Computed values

the aqueous oxidation of the Ga-P bond of GaCl2(H2O)-PH2 (a cluster model of GaP) by Br2, 3 further explicit waters, etchant at 1 mol/L, multistep oxidation
functional: ωB97M-V/SMD//B3LYP-D4
remark: this method missed its lab check; the change with temperature is unreliable; the metal has fewer neighbors than in many solids, so may react far more easily than its film; the metal may hold too few waters; ωB97M-V's barriers on metals are below measured ones
activation free energy at 80 °C (largest rise from the reactants or any earlier minimum): 48.1 kJ/mol
log10 of the per-bond transition state theory rate in s⁻¹ at 80 °C in 1 M etchant: 5.7

the aqueous cleavage of the Si-N bond of Si(NH2)2F-NHSiH3 (a cluster model of silicon nitride) by water, 3 further explicit waters, in pure water, associative path
functional: ωB97M-V/SMD//B3LYP-D4
remark: this method missed its lab check; the change with temperature is unreliable; ωB97M-V's Si-N barriers are far below those from measured etch rates
activation free energy at 80 °C (largest rise from the reactants or any earlier minimum): 76.0 kJ/mol
lg(k/s⁻¹) per bond from Eyring theory in pure H2O at 80 °C: 1.6
activation free energy at 160 °C (largest rise from the reactants or any earlier minimum): 93.3 kJ/mol
lg(k/s⁻¹) per bond from Eyring theory in pure H2O at 160 °C: 1.7

Si–O bond cleavage by aqueous HF2⁻ in the low-k organosilicate cluster model Si(CH3)3-OH, 3 extra explicit H2O, [etchant] = 1 M, direct route, no adduct
functional: ωB97M-V/SMD//B3LYP-D4
remark: this method missed its lab check; the change with temperature is unreliable
activation free energy at 80 °C (largest rise from the reactants or any earlier minimum): 86.5 kJ/mol
log10 of the per-bond transition state theory rate in s⁻¹ at 80 °C in 1 M etchant: 0.1

aqueous scission of the silicon–nitrogen bond in Si(CH3)(OH)2-NHSiH3 (a molecular model for SiCN) by HF in the presence of H3O⁺, 1 M pre-complexed etchant, +3 explicit H2O, associative route
functional: ωB97M-V/SMD//B3LYP-D4
remark: this method missed its lab check; the change with temperature is unreliable; ωB97M-V's Si-N barriers are far below those from measured etch rates
activation free energy at 80 °C (largest rise from the reactants or any earlier minimum): 31.7 kJ/mol
log10 of the per-bond transition state theory rate in s⁻¹ at 80 °C with 1 M preformed etchant complex: 8.2

aqueous Si(OH)F2-OSiH3 + OH⁻ reaction (Si–O cleavage, SiO2 cluster model), associative attack at 1 molar etchant, with 3 more water molecules included explicitly
functional: ωB97M-V/SMD//B3LYP-D4
remark: this method missed its lab check; the change with temperature is unreliable
activation free energy at 80 °C (largest rise from the reactants or any earlier minimum): 63.1 kJ/mol
log10 of the per-bond transition state theory rate in s⁻¹ at 80 °C in 1 M etchant: 3.5

cleavage of the Si–N bond in the silicon nitride model cluster Si(OH)3-N(SiH3)2 by aqueous OH⁻ in the presence of N(CH3)4⁺, 1 M pre-complexed etchant, +3 explicit H2O, associative route
functional: ωB97M-V/SMD//B3LYP-D4
remark: this method missed its lab check; the change with temperature is unreliable; ωB97M-V's Si-N barriers are far below those from measured etch rates
activation free energy at 80 °C (largest rise from the reactants or any earlier minimum): 63.1 kJ/mol
log10 of the per-bond transition state theory rate in s⁻¹ at 80 °C with 1 M preformed etchant complex: 3.5

aqueous reaction Si(NHSiH3)2(NH2)-NH2 + OH⁻ (Si–N scission, SiN_x cluster model), associative attack at 1 molar etchant, with 3 more water molecules included explicitly
functional: ωB97M-V/SMD//B3LYP-D4
remark: this method missed its lab check; the change with temperature is unreliable; ωB97M-V's Si-N barriers are far below those from measured etch rates
activation free energy at 80 °C (largest rise from the reactants or any earlier minimum): 70.2 kJ/mol
log10 of the per-bond transition state theory rate in s⁻¹ at 80 °C in 1 M etchant: 2.5

wet-etch step in which aqueous OH⁻ breaks the Si-Ge bond of Si(OSiH3)3-GeH3 (cluster model for SiGe with native oxide on top), associative attack at 1 molar etchant, with 3 more water molecules included explicitly
functional: ωB97M-V/SMD//B3LYP-D4
remark: this method missed its lab check; the change with temperature is unreliable; ωB97M-V's barriers for Ge and SiGe are far above those from measured etch rates
activation free energy at 80 °C (largest rise from the reactants or any earlier minimum): 56.0 kJ/mol
log10 of the per-bond transition state theory rate in s⁻¹ at 80 °C in 1 M etchant: 4.6